{"formula": "monoclinic InGaZnO4", "sg": "#10", "case": "pair made of an In-site vacancy and Zn-site Al, with its cations ordered, on the In site with 6 O neighbours at a mean 2.19 Å, net spin 1 μB at charge +1 and 2 μB at charge 0, in a metastable form at charge +1", "xc": "HISS", "remark": "the same atoms are lower as another defect; may be a broken-symmetry spin state; one charge is never the lowest (negative U); the spin is unsure; the carrier's state changes on the way, so the curve is extrapolated; such barriers missed their lab check, and real ones can be far lower", "non-radiative electron-capture barrier by Marcus theory, starting from charge state +1 [eV]": 0.33}
{"formula": "HfZrO4", "sg": "#7", "case": "interstitial N, net spin 1 μB at charge 0 and 0 μB at charge -1", "xc": "DFT-r2SCAN", "remark": "other motions may carry the capture; one vibration describes it poorly; such barriers missed their lab check, and real ones can be far lower", "non-radiative electron-capture barrier by Marcus theory, starting from charge state 0 [eV]": 0.17}
{"formula": "bixbyite In2O3", "sg": "Ia-3", "case": "Tc on In's site, on the In site with 6 O neighbours at a mean 2.19 Å, net spin 1 μB at charge +3 and 2 μB at charge +2", "xc": "DD-r2SCAN", "remark": "such barriers missed their lab check, and real ones can be far lower", "non-radiative electron-capture barrier by Marcus theory, starting from charge state +3 [eV]": 0.49}
{"formula": "4H-SiC", "sg": "#186", "case": "pair made of interstitial F and a Si-site vacancy, on the quasi-cubic site of Si, net spin 2 μB at charge -1 and 1 μB at charge -2", "xc": "DD-r2SCAN", "remark": "the spin is unsure; such barriers missed their lab check, and real ones can be far lower", "non-radiative electron-capture barrier by Marcus theory, starting from charge state -1 [eV]": 0.13}
{"formula": "cubic Y2O3", "case": "Y-site Ge, on the Y site with 6 O neighbours at a mean 2.28 Å, net spin 0 μB at charge +1 and 1 μB at charge 0", "xc": "HISS", "remark": "one charge is never the lowest (negative U); the carrier changes its orbital on the way; one vibration describes it poorly; from an extrapolated curve; such barriers missed their lab check, and real ones can be far lower", "non-radiative electron-capture barrier by Marcus theory, starting from charge state +1 [eV]": 0.10}
{"formula": "GaAs", "case": "interstitial W, net spin 2 μB at charge +2 and 1 μB at charge +1", "xc": "DFT-r2SCAN", "remark": "such barriers missed their lab check, and real ones can be far lower", "non-radiative electron-capture barrier by Marcus theory, starting from charge state +2 [eV]": 0.44, "non-radiative hole-capture barrier by Marcus theory, starting from charge state +1 [eV]": 0.02}
{"formula": "Si", "case": "pair made of interstitial C and a Bi substitutional, net spin 0 μB at charge +1 and 1 μB at charge 0, in a metastable form at charge 0", "xc": "DFT-HSE06", "remark": "other motions may carry the capture; such barriers missed their lab check, and real ones can be far lower", "non-radiative electron-capture barrier by Marcus theory, starting from charge state +1 [eV]": 0.25}
{"formula": "diamond-cubic Ge", "sg": "Fd-3m", "case": "As on Ge's site next to a vacancy of Ge, net spin 0 μB at charge -1 and 1 μB at charge -2", "xc": "DFT-HSE06", "remark": "the spin is unsure; depends on the cell's size; such barriers missed their lab check, and real ones can be far lower", "non-radiative electron-capture barrier by Marcus theory, starting from charge state -1 [eV]": 0.41}